| compound | method | remark | closest Ru separation at the energetically most favourable adsorption site [angstrom] | elevation above the unadsorbed surface's outermost atom at the energetically lowest site [angstrom] | q_Bader at the most stable adsorption site [e] | adatom local spin magnetic moment, magnitude, by Hirshfeld analysis at the energetically most favourable site [μB] |
|---|---|---|---|---|---|---|
| single Cu adatom on Ru(0001) with 0.25 ML Mn substituted into the top layer | PBEsol | the added element's arrangement is assumed | 2.49 | 1.90 | 0.04 | 0.04 |